Simulation summary

Formula & Space group & Case & Method & Remark & Result \\
\hline
ZnCdSe$_{2}$ & I-42d & - & r2SCAN and r2SCAN+rVV10 & - & electronic permittivity 6.49; ionic permittivity 3.24; refractive index 2.55; birefringence 0.023; reflectance below the gap 0.190; electronic polarisability 15.6 Å³ per formula unit \\
PdScSi & Pnma & - & r2SCAN meta-GGA & - & resistivity at 300 K 72 μΩ cm \\
gamma-SeO$_{2}$ & - & n-type carriers & HSE06 with spin–orbit coupling & - & Seebeck coefficient at 900 K (doping 1e+18 per cm³) -698 μV/K; Seebeck coefficient at 900 K (doping 1e+19 per cm³) -500 μV/K; Seebeck coefficient at 900 K (doping 1e+20 per cm³) -304 μV/K; Seebeck coefficient at 900 K (doping 1e+21 per cm³) -124 μV/K \\
BaAsS$_{3}$ & P2$_{1}$/c & 600 K & r2SCAN+rVV10 & - & cubic forces at classical thermal displacements percent of harmonic 25; four phonon percent of heat carrying phonons scattering 16; tunnelling percent of conductivity 22 \\
Sr2PtO4 & I41/acd & - & r2SCAN meta-GGA & has imaginary modes; without LO-TO splitting & top optical phonon 707 cm⁻¹ \\
BaCuO2 & Cmcm & - & HSE06 hybrid DFT & - & electronic permittivity 4.06; refractive index 2.01; birefringence 0.223; reflectance below the gap 0.113; electronic polarisability 7.81 Å³ per formula unit \\
corundum-type Rh$_{2}$O$_{3}$ & - & 300 K & r2SCAN meta-GGA & - & lattice thermal conductivity 67 W/(m K); isotopically pure lattice thermal conductivity 67 W/(m K); lattice thermal conductivity in 100 nm grains 26 W/(m K); lattice thermal diffusivity 24 mm²/s; isochoric heat capacity 2.81 MJ/(m³ K); heat capacity weighted anharmonic linewidth percent of frequency 0.40 \\
Zn$_{2}$Ca & P6$_{3}$/mmc & - & r2SCAN meta-GGA & - & resistivity at 300 K 23 μΩ cm \\
D011 Al$_{3}$Ni & - & - & r2SCAN meta-GGA & - & rms displacement along one axis at 298 K (Ni) 0.069 Å; rms displacement along one axis at 298 K (Al) 0.084 Å \\
AgAlSiO4 & I-4 & at 300 K & r2SCAN meta-GGA & - & lattice thermal conductivity 4.0 W/(m K); isotopically pure lattice thermal conductivity 4.0 W/(m K); lattice thermal conductivity in 100 nm grains 3.1 W/(m K); lattice thermal diffusivity 1.9 mm²/s; isochoric heat capacity 2.07 MJ/(m³ K); heat capacity weighted anharmonic linewidth percent of frequency 2.8 \\
Cr$_{4}$FeAgSe$_{8}$ & F-43m & - & r2SCAN meta-GGA & - & rms displacement along one axis at 0 K (Ag) 0.044 Å; rms displacement along one axis at 0 K (Fe) 0.044 Å; rms displacement along one axis at 0 K (Cr) 0.043 Å; rms displacement along one axis at 0 K (Se) 0.041 Å \\
NbFeMg$_{2}$O$_{6}$ & R3 & - & r2SCAN+U & - & rms displacement along one axis at 298 K (Mg) 0.073 Å; rms displacement along one axis at 298 K (Fe) 0.065 Å; rms displacement along one axis at 298 K (Nb) 0.058 Å; rms displacement along one axis at 298 K (O) 0.073 Å \\
β-MnB$_{4}$O$_{7}$ & - & 600 K & r2SCAN+U & - & median free path (heat carriers) 35 nm; median speed (heat carriers) 5.2 km/s; median lifetime (heat carriers) 6.1 ps \\
Zr$_{7}$Ca$_{2}$O$_{16}$ & R-3 & holes in the valence band & r2SCAN with spin–orbit coupling & - & Seebeck coefficient at 900 K (doping 1e+18 per cm³) 765 μV/K; Seebeck coefficient at 900 K (doping 1e+19 per cm³) 567 μV/K; Seebeck coefficient at 900 K (doping 1e+20 per cm³) 369 μV/K; Seebeck coefficient at 900 K (doping 1e+21 per cm³) 176 μV/K \\
Pb3Zn3(TeO6)(PO4)2 & P321 & - & r2SCAN meta-GGA & - & energy of formation -1.8 eV per atom \\
Zn$_{2}$Si$_{2}$SbAs$_{3}$ & C2 & holes in the valence band & r2SCAN with spin–orbit coupling & The undoped crystal's own electrons and holes change the coefficient by 10 μV/K or more up to 10¹⁸ per cm³ at 900 K, and the second set's often at heavier doping and lower temperature too. Those values hang on the gap, and on giving electrons and holes the same relaxation time. r2SCAN usually makes a gap too narrow. HSE06 gives these bands a gap of 1.29 eV & Seebeck coefficient at 600 K (doping 1e+18 per cm³) 537 μV/K; Seebeck coefficient at 600 K (doping 1e+19 per cm³) 345 μV/K; Seebeck coefficient at 600 K (doping 1e+20 per cm³) 181 μV/K; Seebeck coefficient at 600 K (doping 1e+21 per cm³) 80 μV/K \\
Sr$_{4}$P$_{2}$Se & Fd-3m & - & r2SCAN+rVV10 & - & rms displacement along one axis at 298 K (Sr) 0.126 Å; rms displacement along one axis at 298 K (P) 0.127 Å; rms displacement along one axis at 298 K (Se) 0.136 Å \\
ZrCa$_{2}$S$_{4}$ & Pbam & - & r2SCAN meta-GGA & - & vibrational free energy (50 K) 37 meV/atom; vibrational free energy (100 K) 34 meV/atom; vibrational free energy (200 K) 19 meV/atom; vibrational free energy (298 K) -7 meV/atom; vibrational free energy (600 K) -128 meV/atom; vibrational free energy (1000 K) -347 meV/atom \\
BaNiCr2O8 & R-3 & - & r2SCAN+U & - & vibrational free energy (50 K) 74 meV/atom; vibrational free energy (100 K) 72 meV/atom; vibrational free energy (200 K) 61 meV/atom; vibrational free energy (298 K) 43 meV/atom; vibrational free energy (600 K) -47 meV/atom; vibrational free energy (1000 K) -219 meV/atom \\
Be$_{5}$Te$_{3}$Se$_{2}$ & I-4m2 & holes in the valence band & HSE06 with spin–orbit coupling & - & Seebeck coefficient at 600 K (doping 1e+18 per cm³) 507 μV/K; Seebeck coefficient at 600 K (doping 1e+19 per cm³) 316 μV/K; Seebeck coefficient at 600 K (doping 1e+20 per cm³) 163 μV/K; Seebeck coefficient at 600 K (doping 1e+21 per cm³) 63 μV/K \\
Ga$_{2}$CaBa$_{2}$P$_{4}$ & C2/m & - & r2SCAN+rVV10 & - & highest phonon frequency 378 cm-1; highest longitudinal phonon frequency at gamma 378 cm-1; mean phonon frequency 179 cm-1; Debye temperature of the mean phonon frequency 344 K; widest phonon gap 19 cm-1; zero point energy 33.3 meV/atom \\
WO2(SeO3) & Cc & holes & HSE06 with spin–orbit coupling & - & Seebeck coefficient at 300 K (doping 1e+18 per cm³) 631 μV/K; Seebeck coefficient at 300 K (doping 1e+19 per cm³) 433 μV/K; Seebeck coefficient at 300 K (doping 1e+20 per cm³) 239 μV/K; Seebeck coefficient at 300 K (doping 1e+21 per cm³) 72 μV/K \\
PtLa$_{2}$CaO$_{6}$ & P2$_{1}$/c & n-type carriers & r2SCAN with spin–orbit coupling & - & Seebeck coefficient at 600 K (doping 1e+18 per cm³) -796 μV/K; Seebeck coefficient at 600 K (doping 1e+19 per cm³) -597 μV/K; Seebeck coefficient at 600 K (doping 1e+20 per cm³) -399 μV/K; Seebeck coefficient at 600 K (doping 1e+21 per cm³) -205 μV/K \\
Bi$_{2}$Sr$_{3}$BaO & I4mm & - & HSE06 hybrid DFT & - & electronic permittivity 8.09; refractive index 2.84; birefringence 0.113; reflectance below the gap 0.230; electronic polarisability 38.3 Å³ per formula unit \\